formula  symmetry  functional  result
La2Ge3Si  Pmm2  r2SCAN meta-GGA  interband ε2 (0.5 eV) 74; interband ε2 (0.75 eV) 41; interband ε2 (1 eV) 30; interband ε2 (1.25 eV) 28; interband ε2 (1.5 eV) 23; interband ε2 (2 eV) 15
Pt2NiSn  I4/mmm  r2SCAN meta-GGA  electrons per atom (filled shells, Sn 5p) 2.8; band centre from the Fermi level (filled shells, Sn 5p) -4.96 eV
ScV4Mn5  P4/mmm  r2SCAN meta-GGA  states at the Fermi level 0.77 per eV per atom
Sc4ZrCo  P4/mmm  r2SCAN meta-GGA  width of hyperbolic range 0.00 eV; mean interband ε2 from 800 to 2500 nm 35